{"formula": "GaInSc4S2", "sg": "P-3m1", "case": "2/2 SL", "xc": "r2SCAN", "electronic DOS in a window of about ±0.4 eV centered on the Fermi energy [states/eV per atom]": 0.511}
{"formula": "CdZnC2N4", "sg": "R-3m", "case": "2/2 SL", "xc": "HSE06", "threshold energy for strong absorption (10 per micrometer) [eV]": 5.212, "reflectivity at 589 nm [%]": 12.50, "n(589 nm)": 2.094, "extinction coefficient at 589 nm": 0.000, "n(193 nm)": 2.171, "extinction coefficient at 193 nm": 1.315}